First-principles data

Task: estimate the r2SCAN result for ThRh₂Si₂ in I4/mmm.
Answer: solar absorptivity of a planar surface 45 %, localised surface plasmon Q factor (−ε_1/ε_2) for 633 nm light 0.00, reflectivity R(λ = 633 nm) 49 % and daylight transmittance at a film thickness of 10 nm 30 %

Q: What does r2SCAN+D4 give for BiCdO₂I in Cmcm?
A: The E_f is -1.16 eV atom⁻¹.

Q: What does HSE06 give for BaCuSbSe₃ in P2₁/m?
A: The cell volume per atom is 27.5 Å³ per atom.

Q: What does r2SCAN+rVV10 give for CaZn₂As₂ in P3̄m1?
A: The electron DOS mass is 0.48 m_0, the smallest principal value of the conduction-band effective mass tensor is 0.15 m_0, the electron effective mass in the heaviest direction is 2.50 m_0, the splitting between the lowest and next conduction bands at the conduction band minimum is 0.71 eV, the m*_DOS,h is 0.61 m_0 and the effective hole mass m_h* along the direction of smallest mass is 0.27 m_0.